Calculated properties

Q: What does DD-PBE0 on HSE06 geometries give for Sc on Mg's site next to Sc on Mg's site in MgO (Fm-3m) (charge 0, spin 1, about D2h symmetry, nucleus: O with 5 Mg at 2.06 to 2.13 Å and 1 Sc at 2.17 Å, 2.17 Å from the atom with the most spin, mean of 4 alike)?
A: The Fermi contact hyperfine coupling a_iso of ¹⁷O is -2.88 MHz, the anisotropic part b of the ¹⁷O hyperfine interaction (A∥ = a_iso + 2b) is -1.51 MHz, the eQV_zz/h at the ¹⁷O nucleus is -0.66 MHz and the Voronoi atomic spin population ρ is 0.032 electrons.

Q: What does rev-vdW-DF2 with HSE06 band edges give for substitutional scandium on the cadmium site in CdTe (Δμi = 0 for all elements, relative to the elemental phases) (remark: not checked against measurements)?
A: The E_form (EF at midgap) is -1.35 eV and the most stable charge state with the Fermi level at midgap is 1 e.

Q: What does binary-encounter-Bethe (BEB) theory on G0W0 levels//ωB97X-D3(BJ) give for gaseous GeH3 (name: germyl radical) (remark: not checked against measurements)?
A: The total electron-impact ionization cross section at 10 eV is 0.186 Å², the total electron-impact ionization cross section at 12 eV is 0.480 Å², the total electron-impact ionization cross section at 15 eV is 1.36 Å², the total electron-impact ionization cross section at 20 eV is 2.73 Å², the total electron-impact ionization cross section at 30 eV is 4.41 Å² and the total electron-impact ionization cross section at 50 eV is 5.25 Å².

Q: What does r²SCAN+rVV10//rev-vdW-DF2 give for the elementary step Mo((CH3)3CN)2Cl2* → Mo(CH3C(CH2)(CH3)N)((CH3)3CN)Cl2* + H* on an Al-precovered (14.3 nm⁻²) Mo(110) slab (1.75 nm² of surface per periodic cell) (remark: the same calculation in rev-vdW-DF2 missed its lab check on clean surfaces' barriers)?
A: The Ea,app (from the gas-phase reactant) is -2.02 eV.

Task: estimate the HSE06 result for a Ge vacancy near the SiO2/Ge(001) interface (0.8 Å into the Ge from interface 1, at a site bonded to 2 Ge + 2 O) (remark: one site in one model; the defect moves or rebonds away from this site; this method missed its lab check).
Answer: isotropic Ge-73 hyperfine coupling constant of the atom with the largest spin density, charge state -3 -251.5 MHz

Q: What does r²SCAN give for an H atom (neighbours Zn at 1.62 Å (which has 3 O), Zn at 1.71 Å (3 O); nearest O at 2.42 and 2.97 Å) at an O vacancy holding one H (charge +1; as H on metal; the missing O was bonded to 4 Zn; nearest metals Zn at 1.9 Å, Zn at 2.0 Å, Zn at 2.1 Å, Zn at 3.1 Å and Zn at 3.1 Å) in a-InZnO (In:Zn = 1:5) (remark: such values missed their lab check, which had only other elements; a learned potential made the glass)?
A: The ²H quadrupolar coupling constant (C_Q) is 0.059 MHz and the ηQ is 0.57.

Q: What does r²SCAN give for interfacial Se at coincident Cu(111)/Ru(0001) (substituted for Cu at a distance of 3.2 Å from the interface, solute areal density 1/(0.72 nm²), lattice-matched with 13:12 surface cells at a relative rotation of 16.1°, Ru lattice strained -2.7% and -2.7%) (remark: not checked against measurements; an idealized interface, with no sites tried inside the Ru)?
A: The segregation energy from substitutional solution in bulk copper (negative when the solute is bound) is -0.06 eV.

Task: estimate the RPBE on r²SCAN geometries result for iron diffusion via vacancies in hexagonal NbSi2 (P6_222) (substituting for Nb, as a complex with a vacant Nb site) (remark: not checked against measurements; an upper bound; activation energies built on it missed their lab check).
Answer: migration barrier in all three dimensions 4.62 eV and highest saddle-point energy for solute jumps, relative to the most stable solute–vacancy pair 4.22 eV

Task: estimate the HSE06 result for a zinc–vacancy defect pair (Zn_Sn–V_O) in rutile SnO2 (charge +1, spin 1/2, about Cs symmetry, nucleus: O with 2 Sn at 2.15 to 2.17 Å and 1 Zn at 2.30 Å, with the most spin).
Answer: integrated p spin density inside the atomic PAW sphere 0.729 electrons

Q: What does rev-vdW-DF2 give for the reaction SiH2I2* → SiH2I* + I* on Si-terminated TaSi2(10-12) precovered with 11.8 Si per nm² (1.53 nm² cell) (remark: not checked against measurements)?
A: The energy of reaction with all species adsorbed separately is -1.20 eV.

Q: What does PBEsol give for the band of the rock of CH3 bonded to C (mixed with the skeletal bend at CH bonded to two C and O; the 5th highest in wavenumber of 5 such; 2 modes per cell) at the reacting site after the step O-H* + Hf(OiPr)4 → O-Hf(OiPr)3* + iPrOH on Q³ α-cristobalite SiO2(101) surface (4.9 SiOH nm⁻²) (cell covering 1.6 square nanometres) (remark: not checked against measurements; another conformer than in r2SCAN+rVV10; the product may have lower forms; less sure, as it couples to atoms that were held)?
A: The absolute IR intensity A per cell (E-field perpendicular to the surface) is 11 km/mol.

Task: estimate the r²SCAN+rVV10 result for the band of the C-H stretch of CH bonded to two C and O (one mode per cell) at the reacting site after the step AlMe2(OiPr) → AlMe(OiPr)* + Me* on bare Ru(0001) (1.0 nm² cell) (remark: the product may have lower forms).
Answer: average length of the stretching bonds 1.106 Å and Cartesian spring constant between the bonded atoms along the internuclear axis 25.7 eV/Å²